Computed values

1. Ag3Au3Cu [Imm2]: HSE06 hybrid DFT (remark: doubtful: the cell and its end members may not have kept one structure) formation energy referenced to the Immm phases of Ag$_6$Cu and Au$_6$Cu -41.21 meV atom⁻¹
2. Ag$_4$Au$_2$Cu [#71]: GGA-PBEsol (remark: doubtful: the cell and its end members may not have kept one structure) formation energy referenced to the Immm phases of Ag$_6$Cu and Au$_6$Cu -26.12 meV atom⁻¹
3. AgAu5Cu [Imm2]: EAM (force field) (remark: doubtful: the cell and its end members may not have kept one structure) formation energy referenced to the Immm phases of Ag$_6$Cu and Au$_6$Cu -17.48 meV atom⁻¹